Ga diffusion along the (10-11)[1-210] symmetric tilt grain boundary in hcp Ru
functional: DFT-PBEsol
remark: the same calculation in r2SCAN missed its lab check
energy of substitutional Ga above the most favourable Ga configuration there: 0.00 eV
excess energy of the Ga_Ru–V_Ru defect complex over the most favorable Ga state there: 2.01 eV